Calculated properties

At the r2SCAN-L level, D022 tantalum trialuminide shows a density of states within about 0.4 eV of the Fermi level of 0.174 states/eV per atom.
At the r2SCAN meta-GGA level, a neutral Al vacancy (next to 2 Ag and 10 Cu) in Ag2Cu7Al3 (Imm2) (36-atom cell, from the pure elements) shows a defect formation energy of 1.73 eV.
At the PBEsol+DMFT level, MnFe2Ga (Immm) shows a largest lasting moment of a d shell in the paramagnet of 1.867 μB and a largest instantaneous moment of a d shell of 2.616 μB.
At the PET-MAD-S 1.6 (machine-learned potential) level, GaTa$_4$Te$_2$Se$_2$S$_4$ (Imm2) (remark: doubtful: the cell and its end members may not have kept one structure) shows an energy of mixing from Ta4GaTe4S4 and Ta4GaSe4S4 in the F-43m structure of 8.375 meV/atom.
At the r2SCAN+D4 level, the (11-20) facet of Al$_2$Ga$_2$P$_3$As (P3m1) (5.8 Å film) shows a surface energy of 1.00 J/m2.
According to RS-DDH, Cr$_2$SrK$_2$O$_8$ (R-3m) has a theoretical widest gap near the Fermi level of 5.686 eV and a theoretical gap between filled and empty levels of 5.686 eV.
At the MS-PBEl level, In2GaTe2Se (Imm2) (remark: doubtful: it includes the strain energy of another functional's geometry) shows an energy of formation of -0.26 eV/atom.
According to DFT (PBEsol), the (110) surface of Sc4CoCu3 (P4/mmm) (8.9 Å film) (remark: doubtful) has a density of states within about 0.2 eV of the Fermi level of 0.853 states/eV per atom.
At the r2SCAN+SOC level, substitutional potassium on the molybdenum site (K$_{\mathrm{Mo}}$) (site 2 of 2) in δ3-molybdenum mononitride (1 in 16) (remark: doubtful: the cells may differ in a second way, such as a distortion that only some of them made, so their differences needn't come from the stated change) shows a density of states within about 0.4 eV of the Fermi level of 0.360 states/eV per atom.
At the r2SCAN+D3(BJ) level, Sc$_6$PAs$_5$ (C2/m) shows a density of states within about 0.4 eV of the Fermi level of 0.119 states/eV per atom.
According to mBEEF, substitutional antimony on the selenium site (Sb$_{\mathrm{Se}}$) (next to 4 Hg) in Hg$_3$MgSe$_2$Te$_2$ (Pmm2) (1 in 8) has a substitution energy of 0.87 eV.
According to r2SCAN+D4, substitutional bismuth on the selenium site (Bi$_{\mathrm{Se}}$) in a sheet of Ga$_2$SeS (1 in 8) (remark: doubtful) has an electron affinity of 5.49 eV.
At the DFT-LDA level, Ir$_2$Rb$_3$CsCl$_2$Br$_{10}$ (Pmm2) (remark: doubtful: it includes the strain energy of another functional's geometry) shows an energy of formation of -1.36 eV/atom.
At the DFT (PBEsol) level, substitutional bismuth on the copper site (Bi$_{\mathrm{Cu}}$) in chalcopyrite copper indium telluride (1 in 8) (remark: doubtful) shows a substitution energy of 2.11 eV.
At the SevenNet-l3i5 (machine-learned potential) level, the neutral selenium self-interstitial (Se$_{\mathrm{i}}$) in Sc$_4$As$_3$Se (Pm-3m) (32-atom cell, from the pure elements) shows a defect formation energy of 2.91 eV.
According to SevenNet-l3i5 (machine-learned potential), substitutional palladium on the rhodium site (Pd$_{\mathrm{Rh}}$) in Ni$_2$RhHf (P4/mmm) (1 in 8) has a substitution energy of 0.10 eV.
According to r2SCAN meta-GGA, a neutral barium-site vacancy (V$_{\mathrm{Ba}}$) in Ba$_3$Fe$_3$Si$_2$TaO$_{14}$ (P321) (46-atom cell) (remark: not the ground state) has a net spin moment of the cell of 28 μB and a largest spin moment on one atom of 3.856 μB.
At the r2SCAN+rVV10 level, a neutral indium-site vacancy (V$_{\mathrm{In}}$) (site 2 of 2) in In$_2$Sc$_3$Y$_3$N$_8$ (P2/m) (32-atom cell, from the pure elements) shows a defect formation energy of 6.30 eV.
According to DFT (PBEsol), CdMgBa$_2$ (P4/mmm) has a density of 4.587 g/cm³, a mean distance to the nearest neighbour of 3.643 Å, a lattice constant a of 5.948 Å, a lattice constant c of 4.209 Å, a mean distance from Mg to its 8 nearest neighbours of 3.643 Å and a mean distance from Cd to its 8 nearest neighbours of 3.643 Å.
At the HSE06 hybrid DFT level, Al$_4$LuLa$_3$O$_{12}$ (Im-3m) shows an energy of formation of -3.38 eV/atom.
According to r2SCAN+rVV10, the (101) facet of PdTa$_5$ (P4/mmm) (12.4 Å film) has a theoretical band gap of 0.00 eV.
According to r2SCAN meta-GGA, substitutional zinc on the cobalt site (Zn$_{\mathrm{Co}}$) (11-fold site) in Co$_2$FeGe$_2$ (Pmma) (1 in 12) has a lattice constant a of 5.003 Å, a lattice constant b of 3.802 Å, a lattice constant c of 6.751 Å, a mean distance from the doped site to its 11 nearest neighbours of 2.558 Å and a change in volume per atom of 1.330 %.
At the DFT (PBEsol) level, the (100) facet of rubidium uranate (I4/mmm) (10.8 Å film) shows an electron affinity of 2.56 eV.
According to r2SCAN meta-GGA, a neutral titanium-on-gallium antisite defect (Ti$_{\mathrm{Ga}}$) (site 3 of 4) in Ga$_9$TiSc$_2$ (P4/mmm) (24-atom cell) has a density of states within about 0.4 eV of the Fermi level of 0.462 states/eV per atom.
According to vdW-DF3-opt2, the (010) facet of ZnMgTe$_2$ (Pna2$_1$) (8.9 Å film) (remark: doubtful: it includes the strain energy of another functional's geometry) has a surface energy of 0.37 J/m2.
According to DFT (PBEsol), ZrTl$_4$Te$_4$ (C2/m) (remark: doubtful: the gap is so narrow that the bands may be inverted) has a hole mass (harmonic mean over directions) of 0.236 m_e.
At the r2SCAN meta-GGA level, the (100) surface of Ti2Al3 (I4/mmm) (5.6 Å film) shows a work function of 3.59 eV.
According to r2SCAN meta-GGA, Cu$_2$V$_3$ (Fmmm) has a lattice constant a of 4.267 Å, a lattice constant b of 4.268 Å, a lattice constant c of 13.82 Å, a density of 7.386 g/cm³, a mean distance to the nearest neighbour of 2.518 Å and a mean distance from Cu to its 14 nearest neighbours of 2.702 Å.
At the DFT (PBEsol) level, Co$_6$BSn$_2$ (Fm-3m) shows a density of states within about 0.2 eV of the Fermi level of 1.023 states/eV per atom, a spin polarisation near the Fermi level of 4.43 %, a shear modulus (Hill average) of 109.8 GPa, a Young's modulus (Hill average) of 279.4 GPa, an elastic constant C11 of 332.0 GPa and an elastic constant C12 of 141.5 GPa.
At the HSE06 hybrid DFT level, a neutral He interstitial in HfVSi2O7 (C2) (33-atom cell) shows a largest shift of a host atom of 0.886 Å.
At the HSE06 hybrid DFT level, Ag3VS3Se (R3m) shows a theoretical widest gap near the Fermi level of 1.669 eV and a theoretical gap between filled and empty levels of 1.669 eV.
According to DFT (PBEsol), the (11-20) facet of Ga$_2$AgAu$_4$La (R-3m) (6.7 Å film) has a density of states within about 0.2 eV of the Fermi level of 0.406 states/eV per atom.